Computed values

Within r2SCAN, a neutral Te monovacancy in BaO9TeW2 [P21] (Te-rich chemical potentials) is found to have a formation energy without structural relaxation of 9.87 eV and a net moment change of 2 Bohr magnetons.